Computed values

| crystal | method | remark | H_TS − H_reactants at 298 K, single step [kJ/mol] | single-step entropy of activation, ΔS‡, at 298 K and 1 bar [J/(mol K)] |
|---|---|---|---|---|
| gas-phase reaction AlH2Ph → AlH + C6H6 | PBE0-D3(BJ) | not checked against measurements | 279.2 | 11 |